Calculated properties

Q: What does PBEsol give for Lu2YS4 (space group C2/m) (wavelength: 633, thickness: 10)?
A: The lowest of the three principal plasma energies is 3.03 eV, the photon-energy span of the optically clear window above the lowest-lying plasmon mode is 1.25 eV, the reflectance R at λ = 633 nm is 11 %, the −ε_1/ε_2 at 633 nm is 0.00, the L* is 46 and the a* is -2.

Task: estimate the r2SCAN+rVV10 result for ZrSCl (space group Cmcm).
Answer: lowest of the three principal plasma energies 0.22 eV, solar absorptivity of a planar surface 57 %, −ε_1/ε_2 at 633 nm 0.00 and reflectance R at λ = 633 nm 40 %